At the PBEsol on HSE06 geometries level, the Y$_{Zr}$–N$_{O}$ pair in monoclinic ZrO$_2$ [#14] (defect charge +3, S = 1/2, O position (3 × Zr, d$_{avg}$ = 2.09 Å), ~C1 point symmetry) shows a net spin on all the N atoms of 0.57 electrons, a net spin on all the O atoms of 0.39 electrons, a net spin on all the Y atoms of 0.00 electrons and a net spin on all the Zr atoms of 0.03 electrons.